DFT results

HISS predicts that an N vacancy with added O near the interface of SiO2 on Si3N4 (0.7 Å into the amorphous Si3N4 from interface 1) (remark: one site in one model; the defect moves or rebonds away from this site; not checked against measurements) has an O binding energy at fixed charge state q = +1 (free-atom reference, positive = bound) of 7.99 eV, an E$_{b}$(O) at E$_{F}$ = E$_{V}$ of a-Si$_{3}$N$_{4}$ (vs. free O atom, E$_{b}$ > 0 means bound) of 7.99 eV and a binding energy of O relative to a free O atom (positive if bound), Fermi level at midgap of amorphous Si$_{3}$N$_{4}$ of 7.99 eV.

HISS predicts that an O-decorated As vacancy near the Al$_{2}$O$_{3}$ interface on the Ga-terminated GaAs(001) surface (1.7 Å below interface 1 on the GaAs side, top Al$_{2}$O$_{3}$/cation-terminated GaAs(001) interface) (remark: one site in one model; the defect moves or rebonds away from this site; includes a wider rearrangement of the stack; not checked against measurements) has an O binding energy at fixed charge state q = 0 (free-atom reference, positive = bound) of 5.68 eV.

r2SCAN gives a dangling bond on a Si atom bonded to three N, with O added, near the interface of Si$_{3}$N$_{4}$ on the polar orientations of Al$_{0.25}$Ga$_{0.75}$N (1.0 Å into amorphous Si$_{3}$N$_{4}$ from interface 2 (N face, (000$\bar{1}$), of Al$_{0.25}$Ga$_{0.75}$N)) (remark: one site in one model; the site was built around H, so may be tight; a lower structure may be missing; the passivant also bonds to other atoms; its rebonding leaves an atom further out short of a bond; not checked against measurements) an O binding energy at fixed charge state q = +1 (free-atom reference, positive = bound) of 5.48 eV and an E$_{b}$ vs. free O atom (E$_{F}$ = E$_{V}$ of Al$_{0.25}$Ga$_{0.75}$N, positive when bound) of 5.48 eV.

HISS predicts that a Si dangling bond (backed by two C and one N) with an added O near the nitrided SiO$_{2}$/4H-SiC(11$\bar{2}$0) interface (4H-SiC side, 0.7 Å from interface no. 2) (remark: one site in one model; the site was built around H, so may be tight; a lower structure may be missing; not checked against measurements) has an O binding energy at fixed charge state q = 0 (free-atom reference, positive = bound) of 4.69 eV, an O binding energy at fixed charge state q = -1 (free-atom reference, positive = bound) of 6.83 eV, an E$_{bind}$ relative to an isolated O atom (Fermi energy at the 4H-SiC VBM, positive for exothermic binding) of 3.03 eV, a binding energy relative to an isolated O atom with the Fermi level at midgap of 4H-SiC (positive = bound) of 5.44 eV and an oxygen binding energy referenced to the isolated atom in the n-type limit (Fermi energy at the CBM of 4H-SiC, positive if favorable) of 6.83 eV.

HISS gives a Se vacancy plus one O atom near the interface of amorphous Al$_{2}$O$_{3}$ on monolayer WSe$_{2}$ (defect depth 1.6 Å from interface 1, host monolayer WSe$_{2}$) (remark: one site in one model; includes a wider rearrangement of the stack; an unsure charge correction; not checked against measurements) an O binding energy at fixed charge state q = -2 (free-atom reference, positive = bound) of 6.72 eV and an E$_{b}$ relative to an isolated O atom (positive if bound), E$_{F}$ at the conduction-band minimum of monolayer WSe$_{2}$ of 6.70 eV.

HISS gives a dangling bond on a Ga atom bonded to three N, with O added, near the interface of SiO$_{2}$ on the polar orientations of Al$_{0.25}$Ga$_{0.75}$N (within Al$_{0.25}$Ga$_{0.75}$N at 0.6 Å from interface 1, formed by SiO$_{2}$ and the metal-polar (0001) surface of Al$_{0.25}$Ga$_{0.75}$N) (remark: one site in one model; the site was built around H, so may be tight; a lower structure may be missing; the passivant also bonds to other atoms; not checked against measurements) an O binding energy at fixed charge state q = 0 (free-atom reference, positive = bound) of 3.96 eV, an O binding energy at fixed charge state q = -1 (free-atom reference, positive = bound) of 6.78 eV, a binding energy with respect to free atomic oxygen for a mid-gap Fermi level in Al$_{0.25}$Ga$_{0.75}$N (positive means favourable) of 3.56 eV and a binding energy relative to an isolated O atom with the Fermi level at the conduction band minimum of Al$_{0.25}$Ga$_{0.75}$N (positive = bound) of 6.78 eV.

HSE06 gives a Ge dangling bond (backed by two Ge and one O) with added O near the interface of GeO2 on Ge(001) (in the germanium, 0.8 Å away from interface 1) (remark: one site in one model; the site was built around H, so may be tight; a lower structure may be missing; the passivant also bonds to other atoms; its depth differs with its charge; not checked against measurements) an O binding energy at fixed charge state q = -1 (free-atom reference, positive = bound) of 4.92 eV, a binding energy relative to an isolated O atom with the Fermi level at Ge midgap (positive = bound) of 4.92 eV and a dissociation energy to release a free O atom with the Fermi level at the CBM of Ge (positive if bound) of 4.92 eV.